DFT results

With LDA, we obtain for a neutral Mo vacancy in Ta3Mo2 [R-3m] (35-atom cell, Ta-rich) (remark: doubtful: it includes the strain energy of another functional's geometry) an E_form of 3.68 eV.